crystal  system  method  remark  result
clean Si(001)-(2×1) surface, ε_xx = ε_yy = −3.0%  reaction SiH3CH3(g) → SiH2CH3* + H* (dissociative adsorption) at the two atoms of one dimer (bare Si and bare Si), 2.22 nm² cell  RPBE//r2SCAN+rVV10  r2SCAN+rVV10 missed its lab check on barriers  activation barrier (from the adsorbed state) 0.38 eV; transition-state energy (relative to the separated reactants) 0.35 eV; reverse barrier 1.91 eV
hydroxylated α-cristobalite SiO2(101) with 4.9 single silanols per nm²  reaction O-MoOCl3* + H2O + H2O → O-MoOCl2(OH)* + HCl + H2O (co-reactant's ligand exchange; following O-H* + MoOCl4 → O-MoOCl3* + HCl; the grafted Mo is bonded to one O of the surface), 1.63 nm² cell  r2SCAN+rVV10  this method missed its lab check on barriers; a lower path may exist; no saddle was found  activation barrier (from the adsorbed state) 1.82 eV